Calculated properties

Compound, Symmetry, Case, Functional, Result
hexagonal vanadium disilicide, -, -, OFR2, electronic density of states near the Fermi level (within about 0.2 eV) 0.565 states/eV per atom
tetragonal Au1 Ba1 Sc1, P4/nmm, "Lu_Sc, 1 out of 8", r²SCAN, electronic density of states near the Fermi level (within about 0.4 eV) 1.249 states/eV per atom
trigonal Al6 Rh1 Zn2, P31m, "V_Al⁰ (4-fold site), periodic cell with 27 atoms", r2SCAN+D3(BJ), electronic density of states near the Fermi level (within about 0.4 eV) 0.352 states/eV per atom
monoclinic Al8 Mo3 (100) surface, C2/m, thickness t = 13.5 Å, r2SCAN+SOC, calculated band gap 0.00 eV
tetragonal Ca1 Co4 Ge4 La1, P4/mmm, "Zr_La, 1 out of 4", rMS-RPBEl, electronic density of states near the Fermi level (within about 0.4 eV) 0.579 states/eV per atom
orthorhombic Mo1 Re3 Sn4 W4, Amm2, -, r2SCAN+rVV10, calculated band gap 0.00 eV
hexagonal C2 Ta1 W1 (11-20) surface, P-6m2, thickness t = 7.4 Å, r²SCAN, electronic density of states near the Fermi level (within about 0.2 eV) 0.497 states/eV per atom
monoclinic gallium orthotantalate, C2/m, -, MACE-MPA-0 (machine-learned potential), ΔE_f -2.56 eV per atom